monoclinic ZrO2 (P21/c), P on O's site, on the 4e site with 3 Zr + 1 O neighbours at a mean 2.21 Å
functional: HSE06 hybrid DFT
shortest P–O bond length, q = +7: 1.57 Å
Δr(P) from the lattice site, q = +7: 2.30 Å

rhombohedral lanthanum aluminium oxide (R-3c, rhombohedral), phosphorus at an interstitial site (P_{i})
functional: r2SCAN meta-GGA
shortest P–O bond length, q = +5: 1.51 Å
shortest P–O bond length, q = +3: 1.58 Å
shortest P–O bond length, q = +1: 1.77 Å
shortest P–O bond length, q = -1: 1.64 Å